TmIn3(100)/monoclinic hafnium oxide (11-1) junction by r²SCAN+rVV10 → shortest nearest-neighbour distance across the interface 2.09 angstrom, interface dipole potential step ΔV 0.0471 eV
MgAu(110)/KNdTe2(10-14) by r²SCAN+rVV10 with HSE06 band edges (remark: this method failed a lab check: a barrier's change between two metals on one substrate; 4f levels left out) → n-type SBH 0.526 eV, p-type SBH 1.06 eV
CdBr2 on WTeSe by r²SCAN+rVV10 → binding energy per unit area 12.7 meV Å⁻², interface spacing 3.53 angstrom, potential step due to the interface dipole -0.0398 eV
Ti2NbB4 [Immm, #71] by DFT (r2SCAN) → E_form -0.9 eV per atom
TbZn(100)/aluminum(100) junction by r²SCAN+rVV10 → work of separation (WoS) 2.42 J/m^2, shortest nearest-neighbour distance across the interface 2.87 angstrom, contact potential difference Φ(TbZn) − Φ(Al) -1.14 eV
silver(111)/Na2PtO2(001) junction by r²SCAN+rVV10 → shortest nearest-neighbour distance across the interface 2.58 angstrom, interface dipole potential step ΔV 1.79 eV
hexagonal molybdenum ditelluride (0001)/BaAgSb(0001) heterointerface by r²SCAN+rVV10 with HSE06 band edges → valence band offset of MoTe2 with respect to BaAgSb -1.25 eV, conduction band offset of MoTe2 with respect to BaAgSb -0.394 eV
R-3m Ca2PI(10-14) on P63cm GdInO3(10-10) by r²SCAN+rVV10 → work of separation (WoS) 1.55 J/m^2, shortest nearest-neighbour distance across the interface 2.25 angstrom, interface dipole potential step ΔV 0.610 eV
zinc gallium selenide (100)/CZTS(100) junction by r²SCAN+rVV10 → shortest nearest-neighbour distance across the interface 2.30 angstrom
nickel subsulfide (10-11)/PdP2O6(210) junction by r²SCAN+rVV10 (remark: this method failed a lab check: work of separation) → work of separation (WoS) 1.12 J/m^2
Fe(110) on TaN(110) (rock salt structure) by r²SCAN+rVV10 → equilibrium interface separation d_eq 1.85 angstrom
magnesium oxide (100)/TbNiSb(100) junction by r²SCAN+rVV10 → work of separation (WoS) 0.817 J/m^2, shortest nearest-neighbour distance across the interface 1.99 angstrom, interface dipole potential step ΔV -1.41 eV
hafnium(0001)/silicon(100) junction by r²SCAN+rVV10 → shortest nearest-neighbour distance across the interface 2.61 angstrom, interface dipole potential step ΔV 0.0300 eV
a-TbO0.91N0.39 on a 4H-SiC substrate by r²SCAN with hybrid band edges (remark: a learned potential made the glass; 4f levels left out) → hole tunneling barrier 0.225 eV
beryllium oxide (11-20)/magnesium fluoride (100) heterointerface by r²SCAN+rVV10 with HSE06 band edges → valence band offset of BeO with respect to MgF2 2.48 eV, conduction band offset of BeO with respect to MgF2 2.45 eV
hafnium disulfide/MoxW1−xSe2 (x = 0.5) vdW heterojunction by r²SCAN+rVV10 → binding energy per unit area 15.6 meV Å⁻², interface spacing 3.45 angstrom, potential step due to the interface dipole 0.0612 eV
I4/mcm Mo5Ge3(110) on Fm-3m HfO2(110) by r²SCAN+rVV10 → shortest nearest-neighbour distance across the interface 2.08 angstrom, interface dipole potential step ΔV 1.55 eV
gold(100)/boron arsenate (100) by r²SCAN+rVV10 with HSE06 band edges (remark: this method failed a lab check: a barrier's change between two metals on one substrate) → n-type SBH 0.474 eV, p-type SBH 6.27 eV
orthorhombic Ba2SiO4 [Pnma, #62] by DFT (r2SCAN) → density 5.44 g/cm^3, E_hull (compound itself excluded from the hull) -76 meV per atom, energy of cohesion 6.14 eV per atom [experiment: density 5.4 g/cm³]
Mo2GaC(10-10)/calcium telluride (100) junction by r²SCAN+rVV10 (remark: this method failed a lab check: work of separation) → work of separation (WoS) 0.574 J/m^2
P-3m1 SrMg2As2(10-11) on P-421m BaS3(101), fit 2 by r²SCAN+rVV10 with HSE06 band edges → valence band offset of SrMg2As2 with respect to BaS3 1.06 eV, conduction band offset of SrMg2As2 with respect to BaS3 0.462 eV
PtTe(0001)/platinum ditelluride (0001) junction by r²SCAN+rVV10 → work of separation (WoS) 0.684 J/m^2, shortest nearest-neighbour distance across the interface 3.49 angstrom, contact potential difference Φ(PtTe) − Φ(PtTe2) 0.374 eV
t-ZrO2(001)/scandium oxide (100) heterointerface by r²SCAN+rVV10 with HSE06 band edges → valence band offset of ZrO2 with respect to Sc2O3 -0.579 eV, conduction band offset of ZrO2 with respect to Sc2O3 -0.572 eV
indium tantalate (010)/zinc oxide (10-10) junction by r²SCAN+rVV10 → work of separation (WoS) 1.93 J/m^2, shortest nearest-neighbour distance across the interface 1.97 angstrom, interface dipole potential step ΔV -0.366 eV